Calculated properties

Sr2Ca2Zn2P2BiSb (Cm) | CAM-B3LYP+SOC | computed band gap: 2.86 eV